First-principles data

r2SCAN+rVV10 run on substrate-free ZrO₂ film 6 cation layers thick, cut parallel to the (100) plane of the antipolar Pbca crystal, indices for (a, b, c) = (10.1, 5.3, 5.1) Å, 1 HF(ads) per 27 Å² on each side (remark: the same calculation in HSE06 missed its lab check; sensitive to the arrangement of H; the k-mesh can miss a band edge) finished: ionization energy from the bulk VBM averaged over both surfaces = 8.32 eV